Calculated properties

When the band of the symmetric C-H stretch of CH3 bonded to Si (12 modes per cell) on α-cristobalite SiO2(101) with 2.4 OSiMe3 and 2.4 OH per nm² (1.6 nm² cell) is calculated with r2SCAN+rVV10 (remark: such values missed their lab check in r2SCAN+rVV10; one of several forms of this termination), the harmonic wavenumber of the band's lowest mode is 3003 cm-1 and the harmonic wavenumber of the band's highest mode is 3028 cm-1.
We ran r2SCAN+rVV10 on the band of the umbrella of CH3 bonded to Si (3 modes per cell) at the reacting site after the step O-H* + SiMe3(NMe2) → O-SiMe3* + HNMe2 on silicon (100)-(2×1) surface with one OH group and one hydrogen atom per dimer and the groups lined up on one side of the row (cell area 1.2 nm²) (remark: the product may have lower forms) and found that its harmonic wavenumber of the band's lowest mode is 1261 cm-1 and its harmonic wavenumber of the band's highest mode is 1270 cm-1.
When the band of the antisymmetric N-H stretch of NH2 bonded to Si (2 modes per cell) at the reacting site after the step N-H* + Hf(NEtMe)4 → N-Hf(NEtMe)3* + HNEtMe on β-Si3N4(0001) with 6.0 NH2 and 6.0 NH per nm² (1.5 nm² cell) is calculated with r2SCAN+rVV10 (remark: such values missed their lab check in r2SCAN+rVV10; the product may have lower forms), the harmonic wavenumber of the band's lowest mode is 3569 cm-1 and the harmonic wavenumber of the band's highest mode is 3595 cm-1.
When the band of the bend of OH bonded to two Al (the 2nd highest in wavenumber of 3 such; 2 modes per cell) at the reacting site before the step O-H* + SiCl4 → O-SiCl3* + HCl on (0001)-oriented α-Al2O3 with a hydroxylated surface (15.3 bridging OH sites/nm²) (cell area 1.4 nm²) is calculated with r2SCAN+rVV10 (remark: such values missed their lab check in r2SCAN+rVV10; less sure, as it couples to atoms that were held), the harmonic wavenumber of the band's lowest mode is 806 cm-1 and the harmonic wavenumber of the band's highest mode is 818 cm-1.